Simulation summary

With r2SCAN meta-GGA, we obtain for a free-standing 1.35 nm thick (110) film of Rh in Fm-3m (10 atomic layers) (remark: magnetic here, unlike the bulk, perhaps spuriously; functionals differ widely on its moments) a largest atomic magnetic moment of 0.83 μB, a lowest atomic magnetic moment (negative if opposed to the largest) of -0.83 μB and a net sum of the atomic magnetic moments (per 10-atom cell) of 0.00 μB. With DFT (PBEsol), we obtain for a freestanding 1.19 nm thick membrane with (0001) surface orientation, made of Co in #194 (6 atomic layers) (remark: a lower magnetic state may have been missed) a largest atomic magnetic moment of 1.70 μB, a lowest atomic magnetic moment (negative if opposed to the largest) of 1.57 μB and a net sum of the atomic magnetic moments (per 6-atom cell) of 9.74 μB. With PBEsol on rescaled r2SCAN geometries, we obtain for a suspended 0.8 nm diameter [0001]-oriented nanowire of Ru in #194 (16 atoms per repeat) a largest atomic magnetic moment of 0.77 μB, a lowest atomic magnetic moment (negative if opposed to the largest) of -0.77 μB and a net sum of the atomic magnetic moments (per 16-atom cell) of 0.00 μB. With r2SCAN meta-GGA, we obtain for a freestanding 0.76 nm thick membrane with (111) surface orientation, made of CoSi in #198 (12 atomic layers, unlike faces with the top one Co-terminated and cut 0.71 Å above the next Si layer) (remark: magnetic here, unlike the bulk, perhaps spuriously; functionals differ widely on its moments) a largest atomic magnetic moment of 0.84 μB, a lowest atomic magnetic moment (negative if opposed to the largest) of -0.66 μB and a net sum of the atomic magnetic moments (per 24-atom cell) of 7.15 μB.